We ran PBEsol on tetragonal Co2MnGa intermetallic [P4/mmm] (initialized in form 2 of P4/mmm) and found that its near-Fermi-level density of states (DOS, window half-width ≈ 0.2 eV) is 0.554 states/eV per atom, its avg. Fermi velocity vF is 2.412 10⁵ m/s, its spin polarization around the Fermi energy is 59.59 %, its Voigt–Reuss–Hill shear modulus is 97.47 GPa, its polycrystalline Young's modulus (Hill) is 253.9 GPa and its elastic stiffness c11 is 368.3 GPa.

We ran PBEsol on monoclinic Ni3Ag2In intermetallic [C2] (at 5 gigapascals) and found that its average volume per atom is 13.5 Å^3/atom.